DFT results

Crystal  Space group  expt.  Theory  Bulk resistivity at room temperature [μΩ·cm]
B1 LaSe  -  resistivity 54.1 μΩ cm  r²SCAN  22.1
Ti4BeN2  Cmcm, orthorhombic  -  r²SCAN  32.3
Na2ZrN2  P-3m1, trigonal  -  r²SCAN  30.6
V2CAs  P63/mmc, hexagonal  resistivity 64 μΩ cm (211 MAX phase, 300 K)  r²SCAN  29.2
Sc3SiSe2  Immm, orthorhombic  -  r²SCAN  19.2
Hf4AlC2  Cmcm, orthorhombic  -  r²SCAN  32.9
Pd8InTe2  C2/m  -  r²SCAN  20.6
ScCuSi  Pnma  -  r²SCAN  49.5
TaMoN  P4/nmm  -  PBEsol  11.2
ZnTi3N2  P63/mmc, hexagonal  -  r²SCAN  49.9
FeAl6  Cmcm  -  r²SCAN  40.9
Sc5Ge4  Cmce, orthorhombic  -  r²SCAN  51.1
La2Al7  P-3m1  -  r²SCAN  26.9
La2Cu7Ga3  P2/m, monoclinic  -  r²SCAN  22.6
S-phase MgCuAl2  -  -  r²SCAN  6.3
Hf5N4  R-3m, rhombohedral  -  r²SCAN  78.5